First-principles data

With AM05, we obtain for C1 Ge6 Si3 (No. 160) a density of states within about 0.2 eV of the Fermi energy of 0.057 states/eV per atom.
With r2SCAN, we obtain for Ag7 Pb3 (No. 12) a density of states within about 0.2 eV of the Fermi energy of 0.306 states/eV per atom.
With BEEF-vdW, we obtain for Ga2 Ir1 Mn2 Ni3 (No. 115) a density of states within about 0.2 eV of the Fermi energy of 0.498 states/eV per atom, a spin polarization P close to the Fermi level of -9.51 % and a maximum local spin moment of 3.442 Bohr magnetons.
With optPBE-vdW, we obtain for Cu1 In1 Ir1 Zr1 (No. 216) a density of states within about 0.2 eV of the Fermi energy of 0.724 states/eV per atom, an average vF of 3.641 10⁵ m/s, a G_Hill of 36.33 GPa, an E_Hill of 100.8 GPa, an elastic stiffness constant C11 of 169.5 GPa and an elastic stiffness constant C12 of 137.7 GPa.